First-principles data

* hexagonal LaAl₃C₃ [P6₃/mmc, no. 194], at 9 GPa: rev-vdW-DF2 density of states within about 0.4 eV of the Fermi level 0.196 states/eV per atom
* tetragonal VCr₂O₆ [P-42₁m, no. 113]: r²SCAN density of states within about 0.4 eV of the Fermi level 0.241 states/eV per atom, spin polarisation near the Fermi level 96.25 %, largest spin moment on one atom 2.462 μB
* trigonal NiAgIn [P3m1, no. 156]: GGA-PBEsol density of states within about 0.4 eV of the Fermi level 0.504 states/eV per atom
* trigonal Zr₃WMo₂N₆ [P3m1, no. 156], at 20 GPa: r²SCAN density of states within about 0.4 eV of the Fermi level 0.394 states/eV per atom
* hexagonal Ta₂NbC₃ [P-6m2, no. 187], -3% uniaxial strain along [0001], other dimensions held: GGA-PBEsol density of states within about 0.4 eV of the Fermi level 0.395 states/eV per atom
* mu-Nb₇Co₆, +2% biaxial strain in the (0001) plane, other dimensions held: GGA-PBE density of states within about 0.4 eV of the Fermi level 1.103 states/eV per atom
* Cu7AuIn4 [P2/m]: WC density of states within about 0.4 eV of the Fermi level 0.238 states/eV per atom
* hexagonal Ag₂V₃S₆Te [P-62m, no. 189], -1.2% uniaxial strain along [1-100]: r²SCAN density of states within about 0.4 eV of the Fermi level 0.423 states/eV per atom, energy relative to the unstrained cell 1.261 meV/atom, uniaxial stress, positive in tension -1.788 GPa